First-principles data

formula  system  method  remark  areal density of contacts from the film's F to the electrode's Al [per nm²]  shortest length of contacts from the film's F to the electrode's Al [Å]  mean length of contacts from the film's F to the electrode's Al [Å]  areal density of contacts from the film's N to the electrode's Al [per nm²]  shortest length of contacts from the film's N to the electrode's Al [Å]  mean length of contacts from the film's N to the electrode's Al [Å]
Al(111)/wz-Al0.67Sc0.33N(0001)/Al(111) heterostructure under short-circuit conditions  8 cation planes thick, ordered alloy with zigzag chains of the rarer cation, fcc Al strained to fit the film, abrupt single-domain model, with 1/3 F added for each outermost cation at its top interface, polarized away from the top interface, at the interface that the polarization points away from  r2SCAN+rVV10  not checked against measurements; an electrode reconstructed  7.2  1.82  1.84  7.2  1.83  1.84